Computed values

When the dissociation of Al(N(CH3)2)2Cl* into Al(N(CH3)2)2* and Cl* on Al/Sc-terminated Al3Sc(111) is calculated with RPBE//rev-vdW-DF2, the forward barrier Ea,fwd, referenced to the adsorbed reactant is 0.37 eV and the transition-state energy referenced to the vapor-phase reactant is -0.21 eV. We ran PBE0-D3(BJ)/SMD//B3LYP-D4 on the GeH(GeH3)2-H + HO2⁻ reaction (aqueous Ge–H oxidation, Ge cluster model) (no further explicit waters, etchant at 1 mol/L, one-step oxidation) (remark: this method missed its lab check; B3LYP-D4 and ωB97M-V disagree, so the saddle may be misplaced; with so few waters the separated reactants lie too high, so the etchant seems too reactive; ωB97M-V's barriers for Ge and SiGe are far above those from measured etch rates) and found that its activation free energy at 25 °C (largest rise from the reactants or any earlier minimum) is 84.7 kJ mol⁻¹ and its common logarithm of the transition-state theory (TST) rate per bond per second in 1 molar etchant at 25 °C is -2.0. We ran r2SCAN ΔSCF on r2SCAN+rVV10 geometries on a surface O atom (bonded to H and Si, and to Hf of the adsorbate; donating an H bond to O; level with the adsorbate-free surface's top heavy atom) beside the adsorbed product of the step O-HfBr3* + H2S → O-HfBr2(SH)* + HBr (earlier: HfBr4 binds at O-H and loses Br as HBr) on OH-terminated α-cristobalite SiO2(101) bearing 4.9 single Si–OH groups per square nanometer (0.61 nm⁻² coverage) (remark: its lab check passed, but had no case like this; the product may have lower forms) and found that its binding energy Eb of the oxygen 1s level with respect to the vacuum level of the surface without adsorbates (calibrated to one measured line) is 539.43 eV, its O 1s relative binding energy (substrate line set to zero) is 1.46 eV, its initial-state part of BE(O 1s) − BE(substrate O 1s) is 1.41 eV and its O 1s final-state shift vs. the substrate line is 0.05 eV. We ran HSE06 ΔSCF on r2SCAN+rVV10 geometries on an F atom (in F4Hf; bonded to Hf, and to Si of the surface) of reacted HfF4 (turned into ClF4Hf (with Cl from the slab, on Si)) on Cl–Si(100)(2×1) with one Si–Cl bond per dimer atom (0.85 nm⁻² coverage) (remark: not checked against measurements; other products may be lower) and found that its F 1s binding energy shift relative to F bonded to Hf in gas-phase HfF4 is -0.67 eV. When CH3CHNCH3 on Ni/Si-terminated NiSi(111) is calculated with RPBE//rev-vdW-DF2 (remark: the same calculation in rev-vdW-DF2 missed its lab check), the chemisorption or physisorption energy (negative if bound) is -1.06 eV and the ΔE_form with CH4, NH3 and H2 gases as the energy reference is 2.74 eV. We ran rev-vdW-DF2 on r2SCAN+rVV10 geometries on single Au atom on S-deficient freestanding monolayer 1T-SnS2, one S atom removed from the top surface (remark: the same calculation in r2SCAN+rVV10 missed its lab check) and found that its E_sheet + E_free atom − E_sheet+atom at the most stable site is 2.92 eV, its transition-state energy relative to the isolated atom, for passage through the sheet is -1.32 eV, its ΔE at the most stable site, relative to an adatom on the defect-free sheet is -1.12 eV and its energy at the through-sheet saddle point with respect to an adatom on the defect-free sheet is 0.48 eV. We ran ωB97M-V//ωB97X-D3(BJ) on the gas-phase dissociation HfCpCl3 → HfCl3 + Cp (remark: not checked against measurements) and found that its bond strength (BDE, 0 K) is 4.55 eV. We ran r2SCAN+rVV10 on rescaled PBEsol geometries on the ledge along [1-11] on the (110)-oriented surface of cubic Ta (space group Im-3m) (unreconstructed, monatomic step, from vicinal (3 2 -1), terrace width 6.7 Å) (remark: run without spin, though a magnetic state lies lower; such dipoles came out smaller than the few measured ones) and found that its step dipole per period along the edge (positive values lower the work function) is 0.385 D. When gaseous ZrF2Cl (name: chlorodifluorozirconium) is calculated with ωB97X-D3(BJ), the ZPVE is 0.128 eV. When the reaction Mo(CO)6 → Mo(CO)5* + CO* at a full inhibitor layer of (dimethylamino)trimethylsilane (bound by SiMe3(NMe2) → SiC5H14N* + ½ H2; 2.0 per nm²), less one molecule per cell, on W (110), bare (1.48 nm² slab cell, gas phase at 10 Pa) is calculated with transition-state theory on rev-vdW-DF2//r2SCAN+rVV10 (remark: not checked against measurements; an upper limit; with estimated vibrations), the log10 γ (γ = reaction probability per collision) at 250 °C is 0.0. When a zinc interstitial (Zn_i) in c-BAs (1×10²⁰ cm⁻³ of defects in the +2 charge state, neglecting phonon-carrier scattering) is calculated with r2SCAN + T-matrix and Boltzmann transport (remark: this method missed its lab check on dopants that give free carriers), the lattice thermal conductivity at 300 K with defect scattering from force-constant changes only (defect mass neglected) is 174 W/m·K. We ran r²SCAN on wurtzite GaN doped with 33.3% Sb on the cation sites (0 GPa, Ga32Sb16N48 quasirandom supercell, single configuration) (remark: not checked against measurements) and found that its stiffened longitudinal acoustic velocity along c is 5.33 km s⁻¹. When a coherent, periodic (110) multilayer of perovskite-phase SrTiO3 and BaTiO3 (1 and 1 cation planes in turn, stress-free, space group Pm, pseudocubic axes a ≤ b) is calculated with GGA-PBEsol (remark: the same calculation in PBEsol on the r2SCAN+rVV10 structure missed its lab check), the aa component of the electronic dielectric tensor is 6.03, the ε∞ along b is 6.03 and the optical-frequency dielectric constant for E ∥ c is 6.24. When a C atom (in C2H5Zn; bonded to 2 H, C and Zn) of reacted ZnEt2 (split into C2H5Zn (on Ir) and C2H5 (on Ir)) on bare (111)-oriented iridium surface (0.98 nm⁻² coverage) is calculated with RPBE ΔSCF on r2SCAN+rVV10 geometries (remark: not checked against measurements; other products may be lower), the core-level C 1s binding-energy shift (relative to C bonded to 2 H, C and Zn in gaseous ZnEt2, after adding the adsorbate-free surface's work function) is -1.20 eV. When a substitutional lithium impurity at the indium site (Li_In) in bixbyite In2O3 (space group Ia-3) (In(C2) site, q = -2, without phonon-carrier scattering) is calculated with PBEsol (partly with r2SCAN force constants) + T-matrix and Boltzmann transport (remark: the same calculation in r2SCAN missed its lab check on dopants that give free carriers; the defect's scattering is probably a little low; the change in the bonds probably reaches beyond the atoms calculated; rough, as an atom is too loosely held to be harmonic), the defect density required to reduce the lattice thermal conductivity by 10% at 300 K is 5.3e+19 cm^-3 and the defect density required to reduce the lattice thermal conductivity by 50% at 300 K is 8.9e+20 cm^-3. When cubic C (space group Fd-3m) (stretched equally in all directions within (110), thickness unconstrained) is calculated with r²SCAN (remark: not checked against measurements), the theoretical biaxial strength at the first true-stress peak is 93.1 GPa, the biaxial engineering strain at peak stress is 16 % and the ratio of theoretical strength to biaxial modulus (σth/M) is 0.073. We ran HSE on a Ge atom (bonded to 4 O at 1.72 to 1.75 Å; 5.0 Å into the amorphous GeO2 from the interface) in a stack of nitrided GeO2 on (001) germanium (remark: one small model of the interface) and found that its q_Ge (IAO, ground state) is 1.67 e. We ran PBE0-D3(BJ)//ωB97X-D3(BJ) on the gas-phase dissociative electron attachment e⁻ + CH2=NH → CH2⁻ + NH (parent molecule: methanimine) (remark: not checked against measurements) and found that its Eth (thermochemical, 0 K) is 5.99 eV. We ran ωB97M-V//r2SCAN+rVV10 on SiF4 adsorbed on 4H-SiC(0001), with one H on each top Si atom (coverage 1.02 per nm², intact) (remark: not checked against measurements) and found that its E_slab+ads − E_slab − E_ads,free is -0.20 eV. When a Si dangling bond (backed by two Si and one O) with P in place of the Si near the interface of Al2O3 on Si(001) (in the silicon, 0.6 Å away from interface 1 with Al2O3, top (001) face) is calculated with r²SCAN (remark: one site in one model; not checked against measurements), the passivation reaction energy (negative if exothermic) exchanging atoms with black P and Si (Fermi level at mid-gap of Si) is -0.38 eV. When gaseous CdI (name: cadmium monoiodide) is calculated with ωB97X-D3(BJ), the r(Cd-I) is 2.650 Å. We ran transition-state theory on optB88-vdW//r2SCAN+rVV10 on HfCl4 adsorbed on a full inhibitor layer of bis(dimethylamino)dimethylsilane (bound by SiMe2(NMe2)2 + 2 H* → SiC4H13N* + C2H7N; 2.0 per nm²), less one molecule per cell, on amorphous WO3 with 4.1 OH per nm² (a model of tungsten's native oxide) (1.46 nm² cell) (remark: not checked against measurements; one patch of a glass that a learned potential made; with estimated vibrations) and found that its Arrhenius activation energy for molecular desorption (250 °C) is 2.03 eV, its log10 of the rate coefficient for molecular desorption in s⁻¹ at 150 °C is -6.4, its log10 of the rate coefficient for molecular desorption in s⁻¹ at 250 °C is -1.8 and its log10 of the rate coefficient for molecular desorption in s⁻¹ at 350 °C is 1.3. We ran RPBE//r2SCAN+rVV10 on the removal of one surface atom as GaCl3(g) on β-Ga2O3(010) prehydroxylated to 5.8 terminal and 5.8 bridging OH per nm² and then covered with 5.8 adsorbed HCl per nm² (surface unit cell of 1.37 nm²) (remark: not checked against measurements; a rebuilt layer, which a real surface needn't reach; an upper bound) and found that its energy of removal at the most favourable site found, using surface ligands where any are needed is 1.00 eV. When an O atom (bonded to 3 In and 1 Ga; 3.11 Å from the defect) at an O vacancy (charge +2; the missing O was bonded to 2 In and 2 Zn; nearest metals Zn at 2.1 Å, In at 2.3 Å, In at 2.4 Å, Zn at 2.6 Å and Ga at 3.2 Å) in InGaZnO4 with an amorphous structure is calculated with LAK on r2SCAN geometries (remark: such values missed their lab check; a learned potential made the glass), the C_Q (e²qQ/h) of ¹⁷O is 2.12 MHz.